First-principles data

Crystal, Case, Theory, Remark, ΔBE(I 3d5/2) vs. I bonded to In in InI3(g) (adsorbate-free surface work function Φ added) [eV]
bare Cu(111) slab, "I atom (bonded to 3 Cu of the surface; one of 3 alike) of reacted InI3 (split into In (on Cu) and 3 × I (on Cu)), adsorbate coverage of 1.14 per nm²", RPBE ΔSCF on r2SCAN+rVV10 geometries, not checked against measurements; other products may be lower, -2.15